- hexagonal HfTa2AlC2 in P6_3/mmc, #194: r2SCAN meta-GGA centre of gravity of the occupied C 2p states with respect to the Fermi energy -4.34 eV
- tetragonal CuGa2S4 in P-42m, #111: r2SCAN meta-GGA centre of gravity of the occupied S 3p states with respect to the Fermi energy -2.86 eV
- C16H8Br6IS12 in P-1: r2SCAN+rVV10 centre of gravity of the occupied I 5p states with respect to the Fermi energy -2.81 eV, number of 4p electrons per bromine atom in filled states 5.1, centre of gravity of the occupied Br 4p states with respect to the Fermi energy -3.73 eV
- orthorhombic Rb2MgTlSb2 in Ibam, #72: r2SCAN+rVV10 centre of gravity of the occupied Sb 5s states with respect to the Fermi energy -8.85 eV, number of 5p electrons per antimony atom in filled states 4.3, centre of gravity of the occupied Sb 5p states with respect to the Fermi energy -1.95 eV
- trigonal EuZn2Sb2 in P-3m1, #164: r2SCAN+rVV10 centre of gravity of the occupied Sb 5s states with respect to the Fermi energy -10.02 eV, number of 5p electrons per antimony atom in filled states 4.3, centre of gravity of the occupied Sb 5p states with respect to the Fermi energy -3.09 eV
- tetragonal UAsSe in P4/nmm, #129: r2SCAN meta-GGA centre of gravity of the occupied As 4p states with respect to the Fermi energy -3.09 eV, number of 4p electrons per selenium atom in filled states 4.4, centre of gravity of the occupied Se 4p states with respect to the Fermi energy -3.53 eV
- AgCu2SiS4 in I-42m: r2SCAN meta-GGA centre of gravity of the occupied S 3p states with respect to the Fermi energy -3.77 eV
- monoclinic Rb3Pu2Br8 in C2/m, #12: r2SCAN+U centre of gravity of the occupied Br 4p states with respect to the Fermi energy -4.12 eV
- hexagonal Zr3C2Bi in P6_3/mmc, #194: r2SCAN meta-GGA centre of gravity of the occupied Bi 6p states with respect to the Fermi energy -3.63 eV
- orthorhombic KEuZnTe3 in Cmcm, #63: r2SCAN+rVV10 centre of gravity of the occupied Zn 3d states with respect to the Fermi energy -6.66 eV, number of 5s electrons per tellurium atom in filled states 1.8, centre of gravity of the occupied Te 5s states with respect to the Fermi energy -10.24 eV, number of 5p electrons per tellurium atom in filled states 4.7, centre of gravity of the occupied Te 5p states with respect to the Fermi energy -1.56 eV
- rhombohedral PbMo6S8 in R-3, #148: r2SCAN meta-GGA centre of gravity of the occupied S 3p states with respect to the Fermi energy -3.72 eV
- rhombohedral La8As3SeS4 in R-3m, #166: r2SCAN+rVV10 centre of gravity of the occupied As 4p states with respect to the Fermi energy -2.59 eV, number of 4p electrons per selenium atom in filled states 4.5, centre of gravity of the occupied Se 4p states with respect to the Fermi energy -4.20 eV, number of 3p electrons per sulfur atom in filled states 4.5, centre of gravity of the occupied S 3p states with respect to the Fermi energy -4.56 eV